HfAl2O5 in the amorphous state, reaction Hf-O + H2 → Hf-H + H-O of one molecule with one Hf-O bond, for one 2.07 Å Hf–O bond giving a low product, where the attacked Hf has 7 O nearest neighbours and the leaving O has 2 Al and 1 Hf at 103° and 104° to the bond by r2SCAN+rVV10 (remark: a learned potential made the glass; other bonds change too; the attacked bond doesn't fully break) -> zero-point contribution to the energy of reaction (referenced to the isolated molecule and pristine glass) 0.25 eV
otherwise clean GaAs(110) surface, reaction Al(CH3)2* → AlCH3* + CH3* (decomposition of an adsorbed fragment; the group's CH3 moves to a surface Ga atom that is bonded to its site, and its Al atom bonds to a surface As atom that is two bonds from its site) at two bonded surface atoms (Ga-CH3 and As-Al(CH3)2), lateral cell area of 1.35 nm² by r2SCAN+rVV10 (remark: the initial surface has a lower form; the surface rearranged as it relaxed) -> zero-point vibrational energy (ZPVE) correction to the reaction energy 0.01 eV
LaAlO3 in the amorphous state, reaction Al-O + H2S → Al-SH + H-O of one molecule with one Al-O bond, at one 1.8 Å bond picked for a low transition state and for a low product, with the attacked Al bonded to 4 O, and the leaving O to 1 Al and 2 La at angles of 105° and 107° to the bond by r2SCAN+rVV10 (remark: a learned potential made the glass; other bonds change too; the molecule falls apart with no barrier; the attacked bond doesn't fully break; includes a lasting rearrangement of the glass) -> zero-point contribution to the energy of reaction (referenced to the isolated molecule and pristine glass) 0.16 eV
amorphous Si3N4 with NH2 and NH surface densities of 4.3 and 4.3 nm⁻², etch step (*N)3Si(OH) + H2O(g) → (*N)2Si(OH)2 + *NH (H2O breaking the Si-N back bond), 1.16 nm² slab cell, reaction at the Si with starting bonds of 1.65 Å to O and 1.74, 1.75 and 1.77 Å to N, of which the 1.77 Å one is cleaved by r2SCAN+rVV10 (remark: its edge-sharing tetrahedra may be unusually reactive; one patch of a glass that a learned potential made; one site of one small amorphous model; the surface is metastable, as it has a lower form) -> vibrational zero-point correction to the product energy with respect to the infinitely separated reactants 0.15 eV
hydroxylated wurtzite ZnO(0001) surface with a bridging OH density of 5.6 nm⁻², reaction O-H* + O-Zn(OH)* → (O)2Zn* + H2O (condensation; following O-H* + ZnMe2 → O-ZnMe* + CH4 and then O-ZnMe* + H2O → O-Zn(OH)* + CH4; the grafted Zn is bonded to one O and one OH of the surface), lateral cell area of 1.08 nm² by r2SCAN+rVV10 (remark: may be largely strain; the polar slab has an unscreened field) -> ΔZPE of reaction (to separated products) -0.10 eV
bare bixbyite In2O3(111), reaction MoO2Cl2 → MoO2Cl* + Cl* (dissociative adsorption), lateral cell area of 1.78 nm² by r2SCAN+rVV10 (remark: the product has a lower form) -> ΔE_ZPE of the product state, referenced to the separated reactants 0.02 eV
hydroxylated α-cristobalite SiO2(101) with 4.9 single silanols per nm², reaction O-Mn(EtCp)* + NH3 → O-Mn(NH2)* + EtCpH (co-reactant's ligand exchange; following O-H* + Mn(EtCp)2 → O-Mn(EtCp)* + EtCpH; the grafted Mn is bonded to one O and one OH of the surface), lateral cell area of 1.63 nm² by r2SCAN+rVV10 (remark: other bonds change too) -> ΔZPE of reaction (separated reactants → separated products) 0.14 eV
Si(100)-(2×1), with one F on each dimer atom, etch step F(g) → F (on its neighbour Si), with the surface's Si-Si parted (the first reaction of F• near the C-Si back bond of (*Si)CF3; once the site has reacted with 2 F2; C in place of the reacting Si atom), 1.18 nm² cell by r2SCAN+rVV10 -> zero-point contribution to the reaction energy, referenced to the separated reactants and taken to the product 0.06 eV